1. Ca₂MgPt₄Ge₃ in P4̄m2, tetragonal: HISS calculated Eg 0.00 eV
2. Ag₂Sn₃ in P6₃/mmc, hexagonal: PET-OMAD-S (machine-learned potential) C44 15.06 GPa, νH 0.399, speed of sound (longitudinal, polycrystalline) 3.160 km s⁻¹, transverse acoustic velocity vT in polycrystalline form 1.293 km s⁻¹, Debye temperature derived from elastic moduli 151.8 K
3. HfZrPt12In2 in I4/mmm, +1.5% biaxial strain in the (110) plane: HSE12s calculated Eg 0.00 eV
4. Ag₈Pd in P3̄m1, trigonal: SG4 near-Fermi-level density of states (DOS, window half-width ≈ 0.2 eV) 0.295 states/eV per atom